Simulation summary

[LDA (VWN)] Bi2AlS4I [C2/m], -2% biaxial strain in the (001) plane: computed band gap = 1.11 eV
[DFT-PBEsol] La2MnPt3As4 [P-4m2], spins alternating (110) planes: mean atomic volume = 19.1 Å3/atom